At the PET-MAD-S 1.6 (machine-learned potential) level, VH (vanadium monohydride) (Cccm) shows a formation energy of -0.19 eV per atom.
At the optB88-vdW level, NiInGe (F-43m) shows a formation energy of -0.12 eV per atom.
According to optPBE-vdW, Cd5PbS6 (R3) has a formation energy of -0.68 eV per atom.
According to r²SCAN+SOC, Ta2WMoC4 (Amm2) has a formation energy of -0.25 eV per atom.
According to HSE06 hybrid DFT, AlRh2Mo (I4/mmm) (remark: doubtful: it includes the strain energy of another functional's geometry) has a formation energy of -0.57 eV per atom.
According to rev-vdW-DF2, MgHgTe2 (P3m1) has a formation energy of -0.45 eV per atom.
According to DFT-LDA, SnSrTe2 (Cm) has a formation energy of -0.99 eV per atom.
According to DFT-LDA, SrMg3S4 (P4/mmm) has a formation energy of -1.66 eV per atom.
At the r2SCAN meta-GGA level, ZrSi2C3 (Pmm2) shows a formation energy of -0.13 eV per atom.
At the vdW-DF-cx level, Mo4Pt3Ir (Cmm2) (remark: doubtful: it includes the strain energy of another functional's geometry) shows a formation energy of -0.36 eV per atom.
According to DFT (PBEsol), AuAlF6 (R-3) has a formation energy of -2.07 eV per atom.
At the MACE-MPA-0 (machine-learned potential) level, CuIrHfSc (F-43m) shows a formation energy of -0.65 eV per atom.
According to MACE-MPA-0 (machine-learned potential), AgLaBaO4 (I4mm) has a formation energy of -2.09 eV per atom.
At the r2SCAN meta-GGA level, Al3IrMg2 (P6_3/mmc) shows a formation energy of -0.48 eV per atom.
At the r²SCAN+rVV10 level, BSe (boron monoselenide) (P-3m1) shows a formation energy of -0.22 eV per atom.
According to DFT (PBEsol), CuSr2Ge (R3m) has a formation energy of -0.37 eV per atom.